rev-vdW-DF2 predicts that the reaction Ru(C2H5)Cp(CO)2* → Ru(C2H4)Cp(CO)2* + H* on Ru(0001) precovered with 1.3 (Cp) per nm² (1.59 nm² cell) (remark: this method missed its lab check on clean surfaces' barriers) has an energy barrier for the surface reaction from the adsorbed initial state of 0.75 eV, a transition-state energy referenced to the vapour-phase reactant of -1.99 eV and a transition-state energy relative to that on the clean surface, both referenced to the gas phase of 0.12 eV. RPBE//rev-vdW-DF2 predicts that MoBr4* dissociation to MoBr3* + Br* on N/Mo(110) with 8.0 N atoms/nm² (in-plane cell area 1.12 nm²) (remark: the layer rearranges into a higher form than its reference, and a lower one may exist; an adsorbed state may be short-lived; it may split as it lands; the saddle has no imaginary mode on a rigid slab) has an energy barrier for the surface reaction from the adsorbed initial state of 0.44 eV.